crystal	symmetry	functional	remark	magnetic moment [μB per atom]	measured
TiSi₁₇N₂₄	Pm, #6	r²SCAN	-	0.00	-
Fe6ZnInN2	Fm-3m	r2SCAN+rVV10	the magnetic order is undecided	1.35	-
Sc₂Nb₃Si₃	Cmcm, #63	r²SCAN	-	0.00	-
Ga24Ge5SiO48	P2/m	r2SCANh	-	0.00	-
ZrV₃O₉	Cc, #9	r2SCAN+U	the magnetic order is undecided	0.08	-
Ba₃Pb₂O₇	I4/mmm, #139	r²SCAN	-	0.00	-
Sc₂GeSe	R3̄m, #166	r²SCAN	-	0.00	-
NbVO₅	P4/nmm, #129	r²SCAN	-	0.00	-
Ag2GeTeS2	Imm2	r2SCAN+rVV10	-	0.00	-
Co-åkermanite (Ca₂CoSi₂O₇)	-	r²SCAN	-	0.00	-
Sc₂Sb	P4/nmm, #129	r2SCAN+rVV10	the magnetic order is undecided	0.13	-
MnFeGaO₄	Imma, #74	r²SCAN	-	0.00	MnFeGaO4 (spinel, Fd-3m): saturation moment per atom 0.0786 μB (slowly cooled)
ordered MoSe₀.₅S₁.₅	P6₃/mmc, #194	r2SCAN+rVV10	-	0.00	-
Nd₁₁Ir₄Tl₉	Cmmm, #65	r²SCAN	4f moments left out	0.00	-
CuSi₂₃O₄₈	P1, #1	r2SCAN0	the magnetic order is undecided	0.04	-
Ti₄GaC₂	R3̄m, #166	r²SCAN	-	0.00	-
YCu₄Zn₂	I4/mmm, #139	PBEsol	-	0.00	-
Dy3P2	P-3m1	rev-vdW-DF2	4f moments left out	0.00	-
LaZrSbO6	P312	r2SCAN+rVV10	-	0.00	-
YN	F4̄3m, #216	r²SCAN	-	0.00	-
LaEuN₂	R3̄m, #166	r2SCAN+rVV10	-	1.50	-
AgIn₅O₈	F4̄3m, #216	r2SCAN+rVV10	-	0.00	-
3R-GaSe	-	HSE06+D3	-	0.00	-
Ga₂GeS	I4̄2d, #122	r2SCANh	-	0.00	-
Sc₃SnB	Pm3̄m, #221	r2SCAN+rVV10	-	0.00	-
TiPtZn₂	Fm3̄m, #225	r²SCAN	-	0.00	-
BaMg2Ga2N4	P4/m	r²SCAN	-	0.00	-
Pd₅Se₂	C2/c, #15	r²SCAN	-	0.00	-
La3Ru2Sn3	Cmcm	r²SCAN	-	0.00	-
CON₂S₂	P2₁2₁2₁, #19	r2SCAN+rVV10	-	0.00	-
LaAu₁₁Zn	C2/m, #12	r²SCAN	-	0.00	-
Ti13Pb3	Pmm2	r²SCAN	the magnetic order is undecided	0.00	-